Within HSE03+SOC, the (001) Au<sub>3</sub>Cu<sub>2</sub> surface in C2/m, monoclinic (8.9 Å film) (remark: doubtful: the k-mesh, or the interpolation on it, may be too coarse) is found to have an electronic density of states near the Fermi level (within about 0.2 eV) of 0.224 states/eV per atom.
A (110)-oriented film of TiTa<sub>2</sub>Ru<sub>4</sub>Al (about 9 Å thick, with Ga for the outermost Al) was studied in DFT-LDA, where its electronic density of states near the Fermi level (within about 0.2 eV) equals 0.554 states/eV per atom.
Within r2SCAN-L, ZrRhPdAl in I-4m2, tetragonal is found to have an electronic density of states near the Fermi level (within about 0.2 eV) of 0.425 states/eV per atom and an average Fermi velocity of 2.482 10⁵ m/s.
Ti<sub>2</sub>Sn in I4/mmm, tetragonal was studied in vdW-DF2, where its electronic density of states near the Fermi level (within about 0.2 eV) equals 1.099 states/eV per atom and its average Fermi velocity equals 1.848 10⁵ m/s.
Within GGA-PBEsol, the (001) surface of Y3Ag8 in C2/m (10.9 Å film) is found to have an electronic density of states near the Fermi level (within about 0.2 eV) of 0.527 states/eV per atom.
Ti<sub>2</sub>Ta<sub>2</sub>C<sub>3</sub> in C2/m, monoclinic was studied in r²SCAN, where its electronic density of states near the Fermi level (within about 0.2 eV) equals 0.309 states/eV per atom.
Within GGA-PBEsol, the (001) surface of Sc2IrO6 in P42/mnm (9.3 Å film) is found to have an electronic density of states near the Fermi level (within about 0.2 eV) of 0.762 states/eV per atom.
Rh2In2Sn in P4/mbm was studied in vdW-DF-cx, where its electronic density of states near the Fermi level (within about 0.2 eV) equals 0.458 states/eV per atom.
Within r2SCAN+rVV10+SOC, La<sub>2</sub>AlSi in Pmc2<sub>1</sub>, orthorhombic is found to have an electronic density of states near the Fermi level (within about 0.2 eV) of 0.906 states/eV per atom.
Within HSE, the (11-20) Mg<sub>2</sub>NiSi surface in P6<sub>3</sub>/mmc, hexagonal (8.2 Å film) is found to have an electronic density of states near the Fermi level (within about 0.2 eV) of 0.206 states/eV per atom.
Within HSE, a (100)-oriented film of ScPd<sub>5</sub>Ag<sub>2</sub> (about 8 Å thick ({110} on the underlying tetragonal axes), with Au for the outermost Ag) is found to have an electronic density of states near the Fermi level (within about 0.2 eV) of 0.291 states/eV per atom.
Within rVV10, a freestanding sheet of Nb<sub>3</sub>Se<sub>2</sub> in I4/mmm, tetragonal (3 layers) is found to have an electronic density of states near the Fermi level (within about 0.2 eV) of 0.422 states/eV per atom.